Simulation summary

According to r²SCAN+rVV10, triclinic WNBr₃ in No. 2 has an in-plane electron effective mass of 3.9 m_0, a DOS effective mass md* of the conduction band of 5.2 m_0, a conduction-band effective DOS at 300 K of 3e+20 per cm³, an energy separation to the next conduction band of 0.02 eV, a hole effective mass of 4.5 m_0 and an in-plane hole effective mass of 6.1 m_0.
According to r²SCAN+rVV10, GeOSe in P21/c has an in-plane electron effective mass of 0.32 m_0, a DOS effective mass md* of the conduction band of 0.45 m_0, a conduction-band effective DOS at 300 K of 7.6e+18 per cm³, an energy separation to the next conduction band of 0.67 eV, a hole effective mass of 3.5 m_0 and an in-plane hole effective mass of 2.4 m_0.
At the r²SCAN+rVV10 level, monoclinic CuSeO₃ (copper selenite) in No. 12 shows an in-plane electron effective mass of 4.3 m_0, a DOS effective mass md* of the conduction band of 7.2 m_0, a conduction-band effective DOS at 300 K of 4.8e+20 per cm³, a gap to the next-higher conduction band in the same spin channel of 2.30 eV, a hole effective mass of 2.6 m_0 and an in-plane hole effective mass of 2.0 m_0.
At the r²SCAN+rVV10 level, orthorhombic BeAsBr in No. 63 shows an in-plane electron effective mass of 0.20 m_0, a DOS effective mass md* of the conduction band of 0.41 m_0, a conduction-band effective DOS at 300 K of 6.7e+18 per cm³, an energy separation to the next conduction band of 0.21 eV, a hole effective mass of 0.65 m_0 and an in-plane hole effective mass of 0.49 m_0.
According to r²SCAN+rVV10, monoclinic CrNaGeSe₃ in No. 11 has an in-plane electron effective mass of 1.0 m_0, a DOS effective mass md* of the conduction band of 1.9 m_0, a conduction-band effective DOS at 300 K of 6.5e+19 per cm³, a gap to the next-higher conduction band in the same spin channel of 0.08 eV, an exchange splitting between the conduction band minima of the two spin channels of 0.59 eV and a hole effective mass of 0.73 m_0.
At the r²SCAN+rVV10 level, C10H24BrN2NaO5 in C2 shows an in-plane electron effective mass of 4.3 m_0, a DOS effective mass md* of the conduction band of 4.3 m_0, a conduction-band effective DOS at 300 K of 2.2e+20 per cm³, an energy separation to the next conduction band of 0.13 eV, a hole effective mass of 25 m_0 and an in-plane hole effective mass of 18 m_0.
At the r²SCAN+rVV10 level, Te2SeO7 in Pmn21 shows an in-plane electron effective mass of 1.2 m_0, a DOS effective mass md* of the conduction band of 2.8 m_0, a conduction-band effective DOS at 300 K of 1.2e+20 per cm³, an energy separation to the next conduction band of 0.00 eV, a hole effective mass of 1.8 m_0 and an in-plane hole effective mass of 1.4 m_0.
According to r²SCAN+U+rVV10, FeBrCl in Cmc21 has an in-plane electron effective mass of 1.4 m_0, a DOS effective mass md* of the conduction band of 3.7 m_0, a conduction-band effective DOS at 300 K of 1.8e+20 per cm³, a gap to the next-higher conduction band in the same spin channel of 0.88 eV, a hole effective mass of 5.1 m_0 and an in-plane hole effective mass of 3.4 m_0.
According to r²SCAN+rVV10, SnIr2S5 in P2/m has an in-plane electron effective mass of 0.94 m_0, a DOS effective mass md* of the conduction band of 2.2 m_0, a conduction-band effective DOS at 300 K of 8e+19 per cm³, an energy separation to the next conduction band of 0.38 eV, a hole effective mass of 1.4 m_0 and an in-plane hole effective mass of 1.5 m_0.
At the r²SCAN+rVV10 level, orthorhombic GaAgP₂Se₆ in No. 61 shows an in-plane electron effective mass of 1.3 m_0, a DOS effective mass md* of the conduction band of 1.7 m_0, a conduction-band effective DOS at 300 K of 5.7e+19 per cm³, an energy separation to the next conduction band of 0.00 eV, a hole effective mass of 2.4 m_0 and an in-plane hole effective mass of 1.6 m_0.
At the r²SCAN+U+rVV10 level, InCrCl6 in C2 shows an in-plane electron effective mass of 23 m_0, a DOS effective mass md* of the conduction band of 15 m_0, a conduction-band effective DOS at 300 K of 1.4e+21 per cm³, a gap to the next-higher conduction band in the same spin channel of 0.02 eV, a hole effective mass of 13 m_0 and an in-plane hole effective mass of 14 m_0.
According to r²SCAN+rVV10, TlNbOBr4 in C2 has an in-plane electron effective mass of 0.70 m_0, a DOS effective mass md* of the conduction band of 2.9 m_0, a conduction-band effective DOS at 300 K of 1.3e+20 per cm³, an energy separation to the next conduction band of 2.04 eV, a hole effective mass of 0.69 m_0 and an in-plane hole effective mass of 0.55 m_0.
According to r²SCAN+rVV10, In(SeH)Se in Cc has an in-plane electron effective mass of 0.18 m_0, a DOS effective mass md* of the conduction band of 0.18 m_0, a conduction-band effective DOS at 300 K of 1.9e+18 per cm³, an energy separation to the next conduction band of 1.54 eV, a hole effective mass of 1.1 m_0 and an in-plane hole effective mass of 0.78 m_0.
At the r²SCAN+rVV10 level, triclinic Cu₂Br₁₃ in No. 2 shows an in-plane electron effective mass of 6.4 m_0, a DOS effective mass md* of the conduction band of 7.9 m_0, a conduction-band effective DOS at 300 K of 5.6e+20 per cm³, a gap to the next-higher conduction band in the same spin channel of 0.94 eV, a hole effective mass of 4.5 m_0 and an in-plane hole effective mass of 3.3 m_0.
According to r²SCAN+rVV10, orthorhombic AlGaSe₃ in No. 36 has an in-plane electron effective mass of 0.31 m_0, a DOS effective mass md* of the conduction band of 0.80 m_0, a conduction-band effective DOS at 300 K of 1.8e+19 per cm³, an energy separation to the next conduction band of 0.41 eV, a hole effective mass of 1.1 m_0 and an in-plane hole effective mass of 1.6 m_0.
According to r²SCAN+rVV10, orthorhombic WO₂F₂ (tungsten difluoride dioxide) in No. 26 has an in-plane electron effective mass of 0.57 m_0, a DOS effective mass md* of the conduction band of 2.7 m_0, a conduction-band effective DOS at 300 K of 1.1e+20 per cm³, an energy separation to the next conduction band of 0.78 eV, a hole effective mass of 1.7 m_0 and an in-plane hole effective mass of 1.2 m_0.
At the r²SCAN level, CaOBr2 in Cm shows an in-plane electron effective mass of 1.5 m_0, a DOS effective mass md* of the conduction band of 1.2 m_0, a conduction-band effective DOS at 300 K of 3.3e+19 per cm³, an energy separation to the next conduction band of 3.15 eV, a hole effective mass of 1.6 m_0 and an in-plane hole effective mass of 1.5 m_0.
At the r²SCAN+rVV10 level, As2P in C2/m shows an in-plane electron effective mass of 0.30 m_0, a DOS effective mass md* of the conduction band of 0.81 m_0, a conduction-band effective DOS at 300 K of 1.8e+19 per cm³, an energy separation to the next conduction band of 0.64 eV, a hole effective mass of 0.50 m_0 and an in-plane hole effective mass of 0.38 m_0.
According to r²SCAN+rVV10, orthorhombic BiCl₂F in No. 71 has an in-plane electron effective mass of 0.52 m_0, a DOS effective mass md* of the conduction band of 2.9 m_0, a conduction-band effective DOS at 300 K of 1.3e+20 per cm³, an energy separation to the next conduction band of 0.87 eV, a hole effective mass of 1.4 m_0 and an in-plane hole effective mass of 0.95 m_0.
According to r²SCAN+rVV10, PtAu2F8 in P-1 has an in-plane electron effective mass of 1.7 m_0, a DOS effective mass md* of the conduction band of 6.9 m_0, a conduction-band effective DOS at 300 K of 4.6e+20 per cm³, an energy separation to the next conduction band of 1.78 eV, a hole effective mass of 7.6 m_0 and an in-plane hole effective mass of 10 m_0.
According to r²SCAN+rVV10, AgSnAsSe3 in P21/m has an in-plane electron effective mass of 0.25 m_0, a DOS effective mass md* of the conduction band of 0.82 m_0, a conduction-band effective DOS at 300 K of 1.9e+19 per cm³, an energy separation to the next conduction band of 0.35 eV, a hole effective mass of 0.51 m_0 and an in-plane hole effective mass of 0.53 m_0.
According to r²SCAN+U+rVV10, Mn3Sb2O4I4 in Cmce has an in-plane electron effective mass of 1.3 m_0, a DOS effective mass md* of the conduction band of 3.3 m_0, a conduction-band effective DOS at 300 K of 1.5e+20 per cm³, a gap to the next-higher conduction band in the same spin channel of 0.01 eV, a hole effective mass of 3.3 m_0 and an in-plane hole effective mass of 2.2 m_0.
According to r²SCAN+rVV10, C10H18CaCl2N2O4 in P21/c has an in-plane electron effective mass of 6.0 m_0, a DOS effective mass md* of the conduction band of 8.2 m_0, a conduction-band effective DOS at 300 K of 5.9e+20 per cm³, an energy separation to the next conduction band of 0.00 eV, a hole effective mass of 15 m_0 and an in-plane hole effective mass of 11 m_0.
According to r²SCAN+rVV10, orthorhombic Ca₂Cs₃H₇ in No. 65 has an in-plane electron effective mass of 0.48 m_0, a DOS effective mass md* of the conduction band of 0.71 m_0, a conduction-band effective DOS at 300 K of 1.5e+19 per cm³, an energy separation to the next conduction band of 0.57 eV, a hole effective mass of 1.1 m_0 and an in-plane hole effective mass of 0.92 m_0.